Computed values

Formula; Space group; Case; Method; Remark; Net spin moment of the cell [μB]; Largest spin moment on one atom [μB]
CsRb3Cd2Sn2; Pm; neutral Sn vacancy (8-fold site), 32-atom cell; r2SCAN+D3(BJ)-ATM; doubtful: the moment doesn't fit the electron count, so bands are partly filled on this k-mesh; 0.537; 0.035